Simulation summary

scandium(III) sulfide (Fddd), substitutional Pt impurity at the Sc site (Pt_Sc) (site 1 of 2), 1 in 16 / r2SCAN+D3(BJ) / substitutional energy: 5.9 eV
intermetallic Mn2CoAl (F-43m), substitutional Hf impurity at the Mn site (Hf_Mn) (next to 4 Co and 4 Mn), 1 in 16 / PET-OMat-S (machine-learned potential) / substitutional energy: -0.2 eV
barium magnesium gold silicide Ba2MgAu6Si (R-3m), substitutional Pd impurity at the Au site (Pd_Au), 1 in 18 / HSE06 / substitutional energy: -0.5 eV
enargite AsCu3S4, substitutional Fe impurity at the As site (Fe_As), 1 in 4 / SevenNet-l3i5 (machine-learned potential) / substitutional energy: -0.7 eV
ScInAlN3 (P2/m), Pb substituting for Al, 1 in 4 / PBEsol / substitutional energy: 4.8 eV
In3Ga2Al3As8 (Cm), Cd substituting for Ga (site 1 of 2), 1 in 6 / r²SCAN / substitutional energy: 1.0 eV
PdAsS (P213), Br substituting for S, 1 in 8 / PBEsol / substitutional energy: 0.8 eV
B1 aluminum nitride, substitutional Ag impurity at the Al site (Ag_Al), 1 in 27 / WC (remark: doubtful: it includes the strain energy of another functional's geometry) / substitutional energy: 7.9 eV
MoPt2-type Pt2W, substitutional Cd impurity at the W site (Cd_W), 1 in 9 / mBEEF (remark: doubtful: it includes the strain energy of another functional's geometry) / substitutional energy: 1.5 eV
YSi2 (P6/mmm), Pt substituting for Si, 1 in 16 / r2SCAN+SOC / substitutional energy: -3.6 eV
intermetallic BaIrZnIn (R3m), substitutional Cd impurity at the Zn site (Cd_Zn), 1 in 8 / N12 (remark: doubtful: it includes the strain energy of another functional's geometry) / substitutional energy: 0.5 eV
lutetium orthovanadate (C2/c), substitutional Sc impurity at the Lu site (Sc_Lu), 1 in 4 / vdW-DF-cx (remark: doubtful: it includes the strain energy of another functional's geometry) / substitutional energy: 0.5 eV
Al3As3Ga5P5 (Pm), substitutional S impurity at the P site (S_P) (site 5 of 5), 1 in 10 / MACE-MPA-0 (machine-learned potential) / substitutional energy: -0.2 eV
gold silver sulfide AuAg2S2 (I4/mmm), substitutional Se impurity at the S site (Se_S), 1 in 10 / r²SCAN (remark: doubtful: it includes the strain energy of another functional's geometry) / substitutional energy: 0.1 eV
Ga4SSe3 (Pmc2_1), substitutional As impurity at the Se site (As_Se) (site 3 of 3), 1 in 12 / HSE06+D3(BJ) (remark: doubtful: it includes the strain energy of another functional's geometry) / substitutional energy: 2.0 eV
Al3As3GaP (Pmm2), substitutional Hg impurity at the Ga site (Hg_Ga), 1 in 4 / LDA (remark: doubtful: it includes the strain energy of another functional's geometry) / substitutional energy: 1.6 eV